DFT results

Compound; System; Functional; Remark; Initial-state ΔBE(O 1s) vs. the O mean in the defect-free film [eV]; ΔEB(O 1s, initial state) with respect to the same site in the defect-free cell [eV]
amorphous form of InGaZnO₄; "O atom (bonded to 1 In and 2 Ga; 2.62 Å from the defect) at interstitial H (charge -1; as H on metal; nearest metals Zn at 1.6 Å, In at 2.1 Å, Zn at 2.8 Å, In at 3.0 Å and Ga at 3.3 Å)"; DFT (r2SCAN); "not checked against measurements; a learned potential made the glass; usually not the lowest form at this charge; without the cell's charged background, about 0.2 eV higher per unit of positive charge; with the core hole its sign may differ"; -0.03; -0.04